DFT results

We ran PBEsol+D3(BJ) on ordered Mg0.5Hg0.5S (Pmc21) (remark: doubtful: it includes the strain energy of another functional's geometry) and found that its energy of formation is -0.87 eV/atom.

We ran DFT-HSE06 on Ba1 Mg1 (P4/mmm) (remark: doubtful: it includes the strain energy of another functional's geometry) and found that its energy of formation is -0.06 eV/atom.

When Ba2 O8 Sr1 V2 (R-3m) is calculated with WC (remark: doubtful: it includes the strain energy of another functional's geometry), the energy of formation is -2.88 eV/atom.

When Co3 Rh2 Ru2 (R3m) is calculated with PET-OMat-S (machine-learned potential), the energy of formation is 0.11 eV/atom.

When Mg1 Pb3 Se6 Sn2 (P3m1) is calculated with DFT-PBEsol, the energy of formation is -0.61 eV/atom.

We ran r²SCAN+rVV10 on As1 In4 N1 P2 (Cm) and found that its energy of formation is -0.19 eV/atom.

When Cu1 Sb2 Y1 (P4/nmm) is calculated with DFT-r2SCAN, the energy of formation is -0.71 eV/atom.

When Mo2Ru3Co2 (P3m1) is calculated with optB88-vdW (remark: doubtful: it includes the strain energy of another functional's geometry), the energy of formation is 0.15 eV/atom.

As measured, C1 Fe3 (Pnma) has a formation enthalpy of 25.1 kJ/mol (298 K). We ran DFT-PBEsol on C1 Fe3 (Pnma) and found that its energy of formation is -0.03 eV/atom.

When Co1 Ni1 Ta1 (I4mm) is calculated with DFT-PBEsol, the energy of formation is -0.23 eV/atom.

We ran GAM on Zn2CuAl2Te6 (P1) (remark: doubtful: it includes the strain energy of another functional's geometry) and found that its energy of formation is -0.03 eV/atom.

We ran DFT-PBEsol on ordered Al0.5In0.25Ga0.25P0.75Sb0.25 (Amm2) and found that its energy of formation is -0.32 eV/atom.

When Mn1 Sn4 Te5 (I4) is calculated with MACE-MPA-0 (machine-learned potential), the energy of formation is -0.26 eV/atom.

When a sheet of Sn2PtS6 (C2/m) (1 layer) is calculated with rVV10, the energy of formation is -0.42 eV/atom.

We ran DFT-PBEsol on La1 Nb1 O8 Ta1 Y1 (C2) and found that its energy of formation is -3.30 eV/atom.

When Cd1 Cu3 Mg1 Si1 (P63mc) is calculated with DFT-PBEsol, the energy of formation is -0.17 eV/atom.

We ran SCAN on Ba1 O9 Pb1 Sr2 Zr2 (P3m1) and found that its energy of formation is -3.07 eV/atom.

When ScGa2AlO6 (C2/c) is calculated with DFT-r2SCAN, the energy of formation is -2.83 eV/atom.

When ordered Ba0.75Sr0.25RhCoSn2 (I4mm) is calculated with PET-OMat-S (machine-learned potential), the energy of formation is -0.36 eV/atom.

In the lab, Al2S3 (P61) shows a formation enthalpy of -172.9 kcal/mol (298 K, combustion microbomb calorimetry). We ran PET-OMat-S (machine-learned potential) on Al2S3 (I41md) and found that its energy of formation is -1.06 eV/atom.

When O4 V1 Zn2 (C2/m) is calculated with optB88-vdW (remark: doubtful: it includes the strain energy of another functional's geometry), the energy of formation is -2.00 eV/atom.

We ran PET-OMAD-S (machine-learned potential) on Al1 Ca1 Si1 Zn2 (I-4m2) and found that its energy of formation is -0.29 eV/atom.

We ran DFT-r2SCAN on As3 Y2 Zr1 (I4/mmm) and found that its energy of formation is -1.63 eV/atom.

We ran MACE-MPA-0 (machine-learned potential) on NbWGe4 (C2/m) and found that its energy of formation is -0.13 eV/atom.

When B5 N4 P1 (I-4m2) is calculated with PET-OMAD-S (machine-learned potential), the energy of formation is -0.91 eV/atom.

When a sheet of PbZnTe2 (P3m1) (1 layer) is calculated with PET-OMAD-S+D3(BJ) (machine-learned potential), the energy of formation is 0.03 eV/atom.

When BeOsSi (I4mm) is calculated with PET-OMat-S+D3(BJ) (machine-learned potential), the energy of formation is -0.55 eV/atom.

When Be1 Hg2 Te3 (Cmc21) is calculated with MACE-MPA-0 (machine-learned potential), the energy of formation is -0.23 eV/atom.

When Al1 Co3 Nb2 (P63/mmc) is calculated with MACE-MPA-0 (machine-learned potential), the energy of formation is -0.33 eV/atom.

We ran DFT-PBEsol on Ge2 K2 O7 Pb1 Sr1 (P3) and found that its energy of formation is -1.87 eV/atom.

When PdAgS4 (P2/c) is calculated with MACE-MPA-0 (machine-learned potential) (remark: doubtful: it relaxed to a cell whose proportions differ from the given one's by over 8%), the energy of formation is -0.11 eV/atom.

We ran N12 on Pt7 Sn3 (C2/m) (remark: doubtful: it includes the strain energy of another functional's geometry) and found that its energy of formation is -0.46 eV/atom.